{"formula": "H-terminated diamond(110)", "case": "neutral S atom on C's site, 1.07 nm² cell", "xc": "r²SCAN+rVV10", "remark": "a carrier lies partly on the slab's underside; the dopant has lost some of that site's bonds; the reference's carrier lies at the surface, so it depends on that one's depth", "Bader charge of the S atom (in the second atomic layer) [e]": 0.52}